First-principles data

monoclinic C9H14BrNO (Cc, #9) was studied in r2SCAN+rVV10, where its computed band-gap energy equals 3.65 eV.
Within r2SCAN+rVV10, orthorhombic Br2 I1 Pa1 (Imm2, #44) is found to have a computed band-gap energy of 0.70 eV.